At the r2SCAN+rVV10 level, one Mn atom on free-standing graphene with a six-atom hole (one ring) whose 6 rim atoms each carry one H (at the transition state for passing through) shows an out-of-plane distance from the centre plane of the sheet of 0.58 Å, a Mn Bader charge of 0.91 e, a Hirshfeld magnetic moment of Mn of 3.38 μB, a total magnetisation of 3 μB, a distance of closest approach between Mn and H atoms of 1.62 Å and a distance of closest approach between Mn and C atoms of 1.94 Å.
According to rev-vdW-DF2, Al(CH₃)₃* on Al/Sc-terminated Al₃Sc(111) precovered with 16.4 Al*/nm² (1.16 nm² cell) (remark: the surface itself rearranges; an adsorbed state may be short-lived) has a shortest bond from adsorbate Al to surface Al of 2.65 Å, a shortest adsorbate-to-substrate C–Al bond distance of 2.08 Å and a maximum Al-C bond length within the adsorbate of 2.36 Å.
According to LAK on r2SCAN geometries, an O atom (bonded to 2 In and 1 Ga; 3.49 Å from the defect) at interstitial H (charge -1; as H on metal; nearest metals Ga at 1.7 Å, In at 1.9 Å, Zn at 2.2 Å, Ga at 3.0 Å and In at 3.4 Å) in amorphous indium gallium zinc oxide with an atomic ratio of In:Ga:Zn = 3:1:2 (remark: such values missed their lab check; a learned potential made the glass; the structure isn't a minimum in HSE06; usually not the lowest form at this charge) has a ¹⁷O QCC (C_Q) of 4.51 MHz.
At the transition-state theory on ωB97M(2)//PBE0-D3(BJ) level, the gas-phase reaction Si(NEt2)4 + H2S → Si(NEt2)3(SH) + HNEt2 (remark: not checked against measurements; the barrier from the reactants' complex may be much higher) shows a log10 of the pseudo-first-order rate constant in s⁻¹ at 100 Pa of co-reactant and 200 °C of -18.9, a log10 of the pseudo-first-order rate constant in s⁻¹ at 100 Pa of co-reactant and 300 °C of -15.3 and a log10 of the pseudo-first-order rate constant in s⁻¹ at 100 Pa of co-reactant and 400 °C of -12.8.
At the PBE0-D3(BJ)//ωB97X-D3(BJ) level, the gas-phase dissociative ionization e⁻ + Sn(hmds)2 → Sn(hmds) + hmds⁺ (rearranged) + 2 e⁻ (hmds: bis(trimethylsilyl)amido) (remark: not checked against measurements) shows a thermodynamic threshold energy at 0 K of 8.89 eV.
According to HSE06 on r2SCAN geometries, an O atom (bonded to 1 In, 1 Ga and 1 Zn; 3.44 Å from the defect) at an O vacancy holding one H (charge +1; as H on metal; the missing O was bonded to 3 In; nearest metals In at 2.0 Å, In at 2.1 Å, In at 2.3 Å, Zn at 3.1 Å and In at 3.1 Å) in amorphous InGaZnO₄ (remark: such values missed their lab check; a learned potential made the glass) has a ¹⁷O QCC (C_Q) of 5.37 MHz.
According to r2SCAN+rVV10 with PBEsol's Born charges and ε∞, perovskite-phase SrTiO₃ with Ba occupying 1 of the Sr sites in 4 formula units ((110) film at +2% biaxial strain, space group Pm, pseudocubic axes a ≤ b, single domain at 0 K and fixed strain) (remark: this method missed its lab check; for one orientation of the dopants; the cell is polar, so this may be a frozen ferroelectric's response; omits the quantum motion that keeps real SrTiO3 non-polar) has a mean static relative permittivity of 83.5, a static k value in the film thickness direction of 95.9, a static dielectric constant along a of 97.7, an εb(0) of 97.7 and a static relative permittivity along the c axis of 55.2.
According to r2SCAN + T-matrix, a phosphorus dopant on a boron site (PB) in zinc-blende BN (neutral) (remark: not checked against measurements) has a resonant frequency of phonon–defect scattering of 9.1 THz.